First-principles data

Li2MgSnSe3S in P1
functional: B3LYP
calculated lowest direct bandgap: 3.101 eV

hexagonal Al$_4$SiC$_4$, +1.5% biaxial strain in the (0001) plane
functional: r²SCAN
remark: without LO-TO splitting
ω$_{max}$(Γ): 919 cm^-1